DFT results

crystal; space group; system; theory; result
ZnCuHfMg; F-43m, no. 216; -; r2SCAN meta-GGA; "density of states within about 0.2 eV of the Fermi level 0.370 states/eV per atom; mean Fermi velocity 6.755 10⁵ m/s; Drude plasma energy (mean over directions) 5.534 eV; resistivity times mean free path, ρλ (mean over directions) 11.76 10⁻¹⁶ Ω m²"
Ba2Zn2SiSn; P-6m2, no. 187; -; LAK; density of states within about 0.2 eV of the Fermi level 0.221 states/eV per atom
Ir3Mg; Imm2, no. 44; -; HISS+SOC; "density of states within about 0.2 eV of the Fermi level 0.365 states/eV per atom; mean Fermi velocity 6.451 10⁵ m/s"
TiHfSe2Te2; P-3m1, no. 164; -; DFT-LDA; density of states within about 0.2 eV of the Fermi level 0.424 states/eV per atom
RhCu3; Pmmm; -; HSE06 hybrid DFT; "density of states within about 0.2 eV of the Fermi level 0.531 states/eV per atom; mean Fermi velocity 4.862 10⁵ m/s"
Mo3Ti3Ge2Si; P-62m, no. 189; +1% strain applied along the [0001] axis; r2SCAN meta-GGA; "density of states within about 0.2 eV of the Fermi level 0.799 states/eV per atom; energy relative to the unstrained cell 1.038 meV/atom; uniaxial stress, positive in tension 2.077 GPa"
Si2GeSn; Cm, no. 8; -; LAK; "density of states within about 0.2 eV of the Fermi level 0.332 states/eV per atom; mean Fermi velocity 8.710 10⁵ m/s"
Pd2Ca3; Immm, no. 71; constrained to the Ca3Ag2 lattice; HISS; density of states within about 0.2 eV of the Fermi level 0.484 states/eV per atom